We ran DFT (PBEsol) on the tetragonal P42/nmc phase of HfO2 with La (6.25% of cation sites) and Si (3.12% of cation sites), charge-balanced by vacancies on 1.56% of the O sublattice (0 GPa, Hf29La2SiO63 quasirandom supercell, single configuration) (remark: not checked against measurements; the tetragonal cell is distorted, and is tetragonal only on average; the cell is held, and may deform if free) and found that its orientationally averaged ε∞ is 5.06. When the complex of TaF4I with SiH2FI formed when TaF5 and SiH2I2 exchange ligands in the gas phase (in the singlet electronic state) is calculated with PW6B95-D3(BJ)//ωB97X-D3(BJ) (remark: not checked against measurements), the 298 K enthalpy referenced to the isolated reactants is -39.0 kJ mol⁻¹. We ran r2SCAN+rVV10 on single Zn adatom on a free-standing h-BN monolayer containing a single N vacancy (adatom binding site reached from the lower side) (remark: this method missed its lab check) and found that its height relative to the layer mid-plane (negative below) is -2.44 Å. When gaseous Rh(C5Me5)(CO) (name: carbonyl(pentamethylcyclopentadienyl)rhodium) is calculated with ωB97M-V//ωB97X-D3(BJ) (remark: a ground state's spin is unsure), the C 2p contribution to the hole orbital after ionisation without geometry relaxation is 47 %, the Rh 4d contribution to the hole orbital after ionisation without geometry relaxation is 41 %, the O 2p contribution to the hole orbital after ionisation without geometry relaxation is 5 %, the H 1s contribution to the hole orbital after ionisation without geometry relaxation is 4 % and the root-mean-square radius of the orbital emptied on vertical ionisation is 2.0 Å. We ran hybrid DFT (HSE06) on 50 cat.% Zr-doped tetragonal HfO2 (P42/nmc), dopants filling adjacent cation planes in turn normal to the polar-phase c axis (fully relaxed Hf16Zr16O64 supercell) (remark: not checked against measurements) and found that its orientationally averaged ε∞ is 4.60. We ran LAK on r2SCAN geometries on an H atom (neighbours Zn at 1.66 Å (which has 3 O), In at 1.87 Å (5 O), Zn at 1.97 Å (4 O); nearest O at 2.45 and 2.48 Å) at an O vacancy holding one H (charge -1; as H on metal; the missing O was bonded to 1 In, 1 Ga and 2 Zn; nearest metals Zn at 1.6 Å, Zn at 1.9 Å, Ga at 2.2 Å, In at 2.6 Å and Ga at 3.0 Å) in a-InGaZnO4 cooled at a rate of 3 × 10¹² K/s (remark: such values missed their lab check, which had only other elements; a learned potential made the glass; metals trap two of the electrons, and in HSE06 such forms are almost never as stable as charge +1) and found that its C_Q (e²qQ/h) of ²H is 0.040 MHz and its quadrupole asymmetry parameter η is 0.89. We ran PBE0-D3(BJ) on gaseous CoCl and found that its permanent dipole moment is 4.77 D, its HOMO eigenvalue is -6.14 eV, its calculated ε_LUMO − ε_HOMO is 3.06 eV, its ZPE is 2.5 kJ mol⁻¹, its standard molar entropy at 298 K is 243 J/(mol K) and its harmonic wavenumber of the strongest infrared band is 418 1/cm. We ran ωB97M-V/SMD//B3LYP-D4 on the second intermediate in the aqueous cleavage of the Si-N bond of Si(NH2)3-NHSi(OH)3 (a cluster model of silicon nitride) by water (3 further explicit waters, in pure water, associative path; at this point: adduct) and found that its WBI(Si–N_leaving) is 0.43, its IAO-derived charge of the silicon center is 1.73 e, its IAO charge q(N) of the leaving atom is -0.96 e and its WBI(Si–O, new bond) is 0.71. When the aqueous cleavage of the Si-H bond of Si(OSiH3)3-H (a cluster model of silicon's native oxide) by water (helped by F⁻) (3 additional explicit H₂O, etchant at 1 mol L⁻¹, associative reaction path) is calculated with r2SCAN-D4/SMD//B3LYP-D4 (remark: this method missed its lab check), the Gibbs free energy of the reactant complex relative to the separated reactants at 25 °C is 36.0 kJ mol⁻¹, the free energy of TS1 (Si–O formation with H transfer) relative to the isolated reactants at 25 °C is 63.2 kJ mol⁻¹, the ΔG of the adduct intermediate with respect to the separate reactants at 25 °C is 51.6 kJ mol⁻¹, the ΔG_TS2 (Si-H breaking + H transfer, T = 25 °C, relative to the free reactants) is 71.2 kJ mol⁻¹ and the Gibbs energy ΔG of the post-reactive complex relative to the reactants at infinite separation (25 °C) is -74.3 kJ mol⁻¹. We ran rev-vdW-DF2 with spin-orbit coupling on a stack of α-In2Se3 (fourfold side down), α-In2Se3 (fourfold side down) and α-In2Se3 (fourfold side up) (bottom to top) in AbBcA BcCaB CbAaC stacking (stacking order: bottom → top, anions: uppercase) (remark: not checked against measurements; rough, as the gap is nearly or fully closed) and found that its layer-projected weight of the conduction band minimum (CBM) on layer 2 from the bottom is 68 % and its layer-projected weight of the conduction band minimum (CBM) on layer 3 from the bottom is 26 %. We ran PBEsol ΔSCF on r2SCAN+rVV10 geometries on a surface Ti atom (bonded to 5 N, and to O of the adsorbate; 0.2 Å above the adsorbate-free surface's top heavy atom) beside intact adsorbed butanal on clean TiN(100) (coverage = 0.86/nm2) (remark: its lab check passed, but had no case like this; its calibration, in a metal, may not carry over) and found that its Fermi-referenced Ti 2p3/2 XPS binding energy calibrated to a single measured peak is 455.38 eV. We ran ωB97M-V/SMD//B3LYP-D4 on the aqueous cleavage of the Si-N bond of SiCl(OH)2-NHSiH3 (a cluster model of nitride with leftover Cl) by acid hydrolysis with H3O⁺ (with 3 extra explicit water molecules and 1 M etchant, via an associative route other than the lowest route identified) (remark: this method missed its lab check; ωB97M-V's Si-N barriers are far below those from measured etch rates) and found that its effective activation Gibbs energy at 25 °C (maximum rise above the lowest preceding minimum, reactants included) is 65.8 kJ mol⁻¹. We ran rev-vdW-DF2 on r2SCAN+rVV10 geometries on the reaction Si-C + H2S → Si-SH + H-C of one molecule with one Si-C bond in hydrogenated amorphous silicon carbonitride (SiCN:H) with 39% H (modelled as Si36N22C28H54) (at one 1.89 Å bond picked for a low transition state and for a low product, with the attacked Si bonded to 1 H, 1 N and 2 C, and the leaving C to 1 H and 3 Si at angles of 90°, 110° and 146° to the bond) (remark: not checked against measurements; the glass is a bond-switching model) and found that its energy of the pre-reaction complex relative to the gas-phase molecule and the bare glass is -0.47 eV. We ran HSE06-D3(BJ)//r2SCAN+rVV10 on the reaction N-H* + Mo(NtBu)2(NMe2)2 → N-Mo(NtBu)2(NMe2)* + HNMe2 (Mo(NtBu)2(NMe2)2 = bis(tert-butylimido)bis(dimethylamido)molybdenum) at a full inhibitor layer of acetylacetone (enol) (bound by Hacac + NH2* → C5H7O2* + NH3; 3.4 per nm²), less one molecule per cell, on amorphous Si3N4 with 4.3 NH2 and 4.3 NH per nm² (1.16 nm² cell) (remark: not checked against measurements; crowded by its periodic images; from a constrained structure, not a true saddle; its edge-sharing tetrahedra may be unusually reactive; one patch of a glass that a learned potential made; the slab has a lower form) and found that its transition-state energy relative to the adsorbed state is 3.49 eV. We ran rev-vdW-DF2 on Pd in place of one Si atom 3.1 Å below the Si-terminated C54-TiSi2(111) surface (axes a < b < c) (remark: the clean surface is partly reconstructed) and found that its h_Pd above the clean-surface top atomic plane is -3.07 Å, its Pd displacement from the ideal lattice site is 0.05 Å, its nearest-neighbor Pd–Si distance is 2.52 Å, its nearest-neighbor Pd–Ti distance is 2.69 Å, its Bader effective charge of Pd is -0.92 e and its largest atomic displacement in the host lattice is 0.18 Å. When In–P bond cleavage in InCl2(H2O)-PH2 (a cluster model of InP) by HF in aqueous solution (alternative path (not the lowest found) with the incoming ligand adding to the metal first, 3 extra explicit waters, 1 M etchant) is calculated with PBE0-D3(BJ)/SMD//B3LYP-D4 (remark: this method missed its lab check; rough, as a constrained structure stands in for a saddle; the metal has fewer neighbors than in many solids, so may react far more easily than its film; the metal may hold too few waters; ωB97M-V's barriers on metals are below measured ones), the effective activation Gibbs energy at 25 °C (maximum rise above the lowest preceding minimum, reactants included) is 56.2 kJ mol⁻¹. We ran r2SCAN+rVV10 on the reaction SiCl2(g) + H* → SiHCl2* (insertion in a surface bond) at a surface Sn atom next to Ge on H-covered Ge(001)-2×1 (cell cross-section 2.56 nm² parallel to the surface) and found that its Si-Sn bond length of the newly formed bond in the product is 2.58 Å and its Si-H bond length of the newly formed bond in the product is 1.48 Å. We ran DFT (PBEsol) on the band of the scissor of BH2 bonded to two Si (one mode per cell) at the reacting site after the step B2H6(g) → BH3* + BH3(g) (at the two atoms of one dimer (bare Si and bare Si)) on H/Si(001)-(2×1) (fully covered apart from the reacting sites) (cell covering 2.4 square nanometres) (remark: not checked against measurements; the product may have lower forms; rough, from few k-points) and found that its in-plane IR intensity per cell (x + y) is 2.5 km/mol. We ran RPBE on Cu self-diffusion along the coincidence interface of Cu(111) with Al-terminated α-Al2O3(0001) (coincidence-site match of 13:4 surface cells, θ = 13.9°, Al2O3 strain -4.2%, -4.2%) (remark: the same calculation in r2SCAN missed its lab check; an idealized interface; metastable, as the host can rebuild around the defect; the cell's two interfaces act on each other across the thin layer) and found that its sum of migration energy along [-101] and any defect formation energy is 0.90 eV, its sum of migration energy along [1-21] and any defect formation energy is 0.90 eV and its change in diffusion activation energy from bulk to boundary (direction of lowest activation energy) is -0.79 eV. We ran transition-state theory on optB88-vdW//r2SCAN+rVV10 on tetrakis(ethylmethylamido)hafnium adsorbed on a full inhibitor layer of butanal (bound by butanal → C4H7O* + ½ H2; 4.0 per nm²), less one molecule per cell, on bare W(110) (1.48 nm² cell, gas at 10 Pa) (remark: not checked against measurements; with estimated vibrations) and found that its log10 θeq of the intact molecule at 250 °C, neglecting reactions is -4.4. We ran rev-vdW-DF2 on the decomposition SiH3Cl* → SiH2Cl* + H* over Si-terminated PtSi(011), indexed with b < a < c (remark: not checked against measurements) and found that its ΔrE for separately adsorbed species is -1.31 eV. When the N–N complex (N_O–N_O) in corundum (aluminum(III) oxide) (charge -1, spin 1/2, about C1 symmetry, nucleus: Al with 5 O at 1.87 to 2.01 Å and 1 N at 1.98 Å, 1.98 Å from the atom with the most spin) is calculated with r2SCAN on HSE06 geometries (remark: the isotropic part lacks core polarization), the isotropic ²⁷Al HFCC is 3.00 MHz and the ²⁷Al anisotropic hyperfine constant b (A∥ = a + 2b) is 2.35 MHz. We ran r2SCAN + T-matrix and Boltzmann transport on Mg incorporated on the Ga sublattice in gallium(III) antimonide (GaSb) (net charge -1 per defect, number density 1 x 10^20/cm^3, scattering by free charge carriers excluded) (remark: this method missed its lab check on dopants that give free carriers; the defect's scattering is probably a little low) and found that its average inverse relaxation time for phonon-defect scattering at 0.5 THz is 0.076 ns⁻¹, its average inverse relaxation time for phonon-defect scattering at 1 THz is 2.0 ns⁻¹, its average inverse relaxation time for phonon-defect scattering at 1.5 THz is 31 ns⁻¹, its average inverse relaxation time for phonon-defect scattering at 2 THz is 26 ns⁻¹ and its average inverse relaxation time for phonon-defect scattering at 3 THz is 4.0 ns⁻¹. When the gas-phase dissociative ionization e⁻ + YOCl → YO⁺ + Cl + 2 e⁻ is calculated with B2GP-PLYP-D3(BJ)//ωB97X-D3(BJ) (remark: not checked against measurements), the thermochemical onset at 0 K is 10.79 eV. We ran RPBE ΔSCF on r2SCAN+rVV10 geometries on a Si atom (bonded to 2 C and 2 Cl) of intact adsorbed SiMe2Cl2 on Ru(0001)-(2×2) with 0.25 ML of O in hcp sites (coverage = 0.99/nm2) (remark: not checked against measurements; at best metastable, as a reacted form is lower) and found that its core-level Si 2p3/2 binding-energy shift (relative to Si bonded to 2 C and 2 Cl in gaseous SiMe2Cl2, after adding the adsorbate-free surface's work function) is -1.00 eV. We ran DD-PBE0 on O-vacancy defect in a-In-Ga-Zn-O of metal composition In:Ga:Zn = 5:1:6 (atomic) (Fermi level at the conduction band edge, relative to ½O2) (remark: a learned potential made the glass; not checked against measurements) and found that its inter-sample standard deviation of the lowest formation energy plus the long-range migration barrier, charge state +2 is 0.31 eV. When the recoil ejection of H from the surface of rearranged form of amorphous SiO2 with OH (kick along the outward normal to the H atom, which has 1 H-O bond to the surface and is outermost, 1.45 nm² cell at 0 K) is calculated with r2SCAN molecular dynamics (remark: not checked against measurements; a learned potential made the glass), the threshold recoil energy is 6.88 eV and the ratio of threshold recoil energy to frozen-atom removal energy is 1.25. We ran CCSD(T)//ωB97X-D3(BJ) on H atom elimination from CO(OH)2 upon gas-phase electron capture to leave the HOCO2⁻ anion (parent molecule: carbonic acid) (remark: not checked against measurements) and found that its thermochemical onset at 0 K is 1.01 eV. When Sr substituting for Hf at the 180° domain wall on (010) in ferroelectric orthorhombic (Pca2_1) HfO2 (defect of charge -2 at (0, 0, 0) in paraelectric parent coordinates, one per 53 Å² of wall, tetragonal pattern unreversed, polar layers unshifted) is calculated with PBEsol on r2SCAN+rVV10 geometries (remark: not checked against measurements; the wall slides freely from some places; uncorrected for its images' field, which can attract the wall), the binding energy of the defect to the domain wall, positive for attraction is 0.206 eV. When the reaction in water of the HF2⁻ anion with the silicon nitride model compound SiF3-NHSiH3 to break the Si–N bond (with 3 extra explicit water molecules and 1 M etchant, via an associative route other than the lowest route identified) is calculated with PBE0-D3(BJ)/SMD//B3LYP-D4 (remark: this method missed its lab check; the vibrations don't confirm a saddle; ωB97M-V's Si-N barriers are far below those from measured etch rates), the effective activation Gibbs energy at 25 °C (maximum rise above the lowest preceding minimum, reactants included) is 28.8 kJ mol⁻¹. When Si-terminated fluorite NiSi2(111) under a thin melt-quenched Ta layer (overlayer of 26 atoms/nm², averaged over 2 samples, substrate cut with its top layer 0.78 Å above the next (Ni) layer, surface cell area 151 Å²) is calculated with r2SCAN + Boltzmann transport (remark: this method missed its lab check on pure metals; a learned potential made the layer; so thin a layer can crystallize, which makes the result depend on the cell), the 1 - p (0 for a specular surface) is 0.764 and the (ρ_film − ρ0)·t/2 for a thick film with two identical surfaces is 23.17 μΩ cm nm. We ran CCSD(T)//ωB97X-D3(BJ) on the reaction MoOBr(g) + e⁻ → MoBr(g) + O⁻(g) (remark: not checked against measurements; some of this molecule's thresholds have a large triples correction) and found that its thermochemical onset at 0 K is 4.91 eV.